monoclinic Cu2GeSe3(010) contacted by cubic CoSi(110) by r2SCAN+rVV10 with HSE06 band edges (remark: this method failed a lab check: a barrier's change between two metals on one substrate) -> electron barrier -0.02 eV, hole barrier 0.50 eV
rhombohedral CdCN2(01-12) contacted by 3C-Ag(100) by r2SCAN+rVV10 with HSE06 band edges (remark: this method failed a lab check: a barrier's change between two metals on one substrate) -> electron barrier 1.99 eV, hole barrier 1.61 eV
Pnma Ni2Si(001) on I-42d CuPN2(110) by r2SCAN+rVV10 with HSE06 band edges (remark: this method failed a lab check: a barrier's change between two metals on one substrate) -> electron barrier 2.07 eV, hole barrier 1.22 eV
interface between YSn3 and In2AsP(001) by r2SCAN with HSE06 band edges (remark: this method failed its lab check) -> electron barrier -0.32 eV, hole barrier 1.07 eV